Within HSE06, V_O with added S near the a-Al<sub>2</sub>O<sub>3</sub>/a-InGaZn<sub>4</sub>O<sub>7</sub> interface (0.1 Å into the amorphous Al2O3 from interface 1) (remark: one site in one model; a nearby site is lower; a lower state of another sort isn't counted; a lower structure may be missing; the defect moves or rebonds away from this site; its depth differs with its charge; not checked against measurements) is found to have a sulfur binding energy (positive when bound, relative to the free atom) for a charge-conserving reaction at q = +2 of 2.33 eV, an E<sub>b</sub>(S) at E<sub>F</sub> = E<sub>V</sub> of a-InGaZn<sub>4</sub>O<sub>7</sub> (vs. free S atom, E<sub>b</sub> > 0 means bound) of 3.98 eV and a binding energy of S relative to a free S atom (positive if bound), Fermi level at midgap of amorphous InGaZn<sub>4</sub>O<sub>7</sub> of 2.33 eV.
Within HISS, V_O with added S near the a-SiO<sub>2</sub>/a-InGaZnO<sub>4</sub> interface (0.8 Å into the amorphous InGaZnO4 from interface 1) (remark: one site in one model; not checked against measurements) is found to have a sulfur binding energy (positive when bound, relative to the free atom) for a charge-conserving reaction at q = +1 of 3.61 eV and a sulfur binding energy (positive when bound, relative to the free atom) for a charge-conserving reaction at q = 0 of 5.05 eV.
V_O with added S near the a-HfO<sub>2</sub>/a-In<sub>2</sub>O<sub>3</sub> interface (2.0 Å into the amorphous HfO2 from interface 1) was studied in r2SCAN (remark: one site in one model; a lower structure may be missing; includes a wider rearrangement of the stack; not checked against measurements), where its sulfur binding energy (positive when bound, relative to the free atom) for a charge-conserving reaction at q = +2 equals 2.85 eV and its S binding energy with E<sub>F</sub> at the conduction band edge of a-In<sub>2</sub>O<sub>3</sub> (free-atom reference, positive = bound) equals 2.85 eV.
the sulfur-decorated oxygen vacancy close to the a-Al<sub>2</sub>O<sub>3</sub>/bixbyite-In<sub>2</sub>O<sub>3</sub>(001) interface (0.0 Å into the bixbyite In2O3 from interface 1) was studied in HSE06 (remark: one site in one model; not checked against measurements), where its sulfur binding energy (positive when bound, relative to the free atom) for a charge-conserving reaction at q = 0 equals 4.93 eV, its energy needed to detach the bound S as a free atom when E<sub>F</sub> lies at the bixbyite In<sub>2</sub>O<sub>3</sub> valence band maximum (VBM) equals 0.33 eV, its binding energy relative to an isolated S atom with the Fermi level at midgap of bixbyite In<sub>2</sub>O<sub>3</sub> (positive = bound) equals 2.93 eV and its sulfur binding energy referenced to the isolated atom in the n-type limit (Fermi energy at the CBM of bixbyite In<sub>2</sub>O<sub>3</sub>, positive if favorable) equals 4.93 eV.
V_O with added S near the a-HfO<sub>2</sub>/a-In<sub>3</sub>GaZn<sub>2</sub>O<sub>8</sub> interface (0.5 Å into the amorphous In3GaZn2O8 from interface 1) was studied in r2SCAN (remark: one site in one model; not checked against measurements), where its sulfur binding energy (positive when bound, relative to the free atom) for a charge-conserving reaction at q = +1 equals 3.03 eV, its sulfur binding energy (positive when bound, relative to the free atom) for a charge-conserving reaction at q = 0 equals 3.61 eV and its S binding energy with E<sub>F</sub> at the conduction band edge of a-In<sub>3</sub>GaZn<sub>2</sub>O<sub>8</sub> (free-atom reference, positive = bound) equals 3.61 eV.
V_O with added S near the a-HfO<sub>2</sub>/a-InGaZn<sub>4</sub>O<sub>7</sub> interface (0.2 Å into the amorphous HfO2 from interface 1) was studied in HISS (remark: one site in one model; not checked against measurements), where its sulfur binding energy (positive when bound, relative to the free atom) for a charge-conserving reaction at q = 0 equals 5.79 eV.
Within HSE06, V_O with added S near the a-Al<sub>2</sub>O<sub>3</sub>/a-InGaZnO<sub>4</sub> interface (0.2 Å into the amorphous InGaZnO4 from interface 1) (remark: one site in one model; a lower structure may be missing; not checked against measurements) is found to have a sulfur binding energy (positive when bound, relative to the free atom) for a charge-conserving reaction at q = +2 of 2.15 eV and a S binding energy with E<sub>F</sub> at the conduction band edge of a-InGaZnO<sub>4</sub> (free-atom reference, positive = bound) of 3.03 eV.